Calculated properties

[r2SCAN meta-GGA] HfTiZn (I4mm): reflectance dip wavelength = 700 nm, reflectivity at the bottom of the spectral dip = 51 %
[r2SCAN meta-GGA] Hf₄MoPd (P4/mmm): reflectance dip wavelength = 580 nm, reflectivity at the bottom of the spectral dip = 50 %
[r2SCAN meta-GGA] SrPdAg (Cmcm): reflectance dip wavelength = 420 nm, reflectivity at the bottom of the spectral dip = 36 %
[r2SCAN meta-GGA] Ru₂Al₉ (P2₁/c): reflectance dip wavelength = 630 nm, reflectivity at the bottom of the spectral dip = 50 %
[r2SCAN meta-GGA] ScHfFeCo (F4̄3m): reflectance dip wavelength = 510 nm, reflectivity at the bottom of the spectral dip = 45 %
[r2SCAN meta-GGA] Pt₂ZrAl (P6₃/mmc): reflectance dip wavelength = 600 nm, reflectivity at the bottom of the spectral dip = 36 %
[r2SCAN meta-GGA] NpRh3H (Pm-3m): reflectance dip wavelength = 480 nm, reflectivity at the bottom of the spectral dip = 37 %
[r2SCAN meta-GGA] Hf₄AlC₂Sb (P6̄m2): reflectance dip wavelength = 400 nm, reflectivity at the bottom of the spectral dip = 37 %
[r2SCAN meta-GGA] Ta2MoCr (P4/mmm): reflectance dip wavelength = 580 nm, reflectivity at the bottom of the spectral dip = 50 %
[r2SCAN meta-GGA] Zr5Ir2 (C2/c): reflectance dip wavelength = 400 nm, reflectivity at the bottom of the spectral dip = 44 %
[r2SCAN meta-GGA] SrAg2Al (Pnma): reflectance dip wavelength = 620 nm, reflectivity at the bottom of the spectral dip = 61 %
[r2SCAN meta-GGA] Ir₂HfGa (I4/mmm): reflectance dip wavelength = 540 nm, reflectivity at the bottom of the spectral dip = 43 %
[r2SCAN meta-GGA] ordered ScTe₀.₂Se₀.₈ (Immm): reflectance dip wavelength = 480 nm, reflectivity at the bottom of the spectral dip = 5 %
[r2SCAN meta-GGA] Mg8Au3Bi2 (Cmmm): reflectance dip wavelength = 510 nm, reflectivity at the bottom of the spectral dip = 48 %
[r2SCAN meta-GGA] Mg₂SbN (P6₃/mmc): reflectance dip wavelength = 680 nm, reflectivity at the bottom of the spectral dip = 36 %
[r2SCAN meta-GGA] Sc₂ZnAl₃ (Pmm2): reflectance dip wavelength = 460 nm, reflectivity at the bottom of the spectral dip = 45 %